Calculated properties

N segregated at the Σ9 (221)[1-10] symmetric tilt grain boundary in bcc Mo, one solute atom per 0.89 nm²
functional: RPBE
remark: the same calculation in r2SCAN missed its lab check
lowest segregation energy, referenced to an interstitial site in bulk Mo (negative values favour segregation): -2.21 eV